Simulation summary

compound	space group	system	functional	calculated band gap [eV]
orthorhombic Mo2CSi	Pmn21	-	PBEsol+DMFT	0.0
rhombohedral SrGeS2	R-3m	-	hybrid DFT (HSE06)	2.3
orthorhombic Nb5Cr intermetallic	Cmmm	-2.4% equibiaxial strain in (010)	DFT (r2SCAN)	0.0
monoclinic potassium gold cadmium sulfide KAuCdS2	P2/c	-	DSH+SOC	3.7
rhombohedral GaAlNP	R3m	-1% equibiaxial strain in (0001)	BLYP+D3(BJ)	0.0
monoclinic Cs2ThCl4IBr	Cm	-	hybrid DFT (HSE06)	5.3
YSc2GaN4	Cmmm	-1.6% biaxial strain in the (001) plane	hybrid DFT (HSE06)	1.4
trigonal Zn6S3Se2Te	P31m	-	mBJ	2.6
orthorhombic Rb4Br2IClF4	Amm2	in the unit cell of Cs4Br2IClF4	r²SCAN+SOC	2.5
ScInBiO2	I4mm	+2.4% biaxial strain in the (001) plane	DFT (r2SCAN)	0.0
Pt4Pd3In	I4/mmm	-	hybrid DFT (HSE06)	0.0
triclinic Cu2TlAlSeS3	P1	-	hybrid DFT (HSE06)	1.2
AgCu2Br4	I-4	on the lattice of AgCu2I4	MS2	0.0
trigonal tin platinum selenide Sn2PtSe6	P-31m	-0.75% equibiaxial strain in (0001)	rVV10	0.5
rhombohedral BeZnSeTe	R3m	-	mBEEF	2.1
tetragonal BCl	P42/nmc	external pressure of 0.5 GPa	DD-RSH-CAM	5.9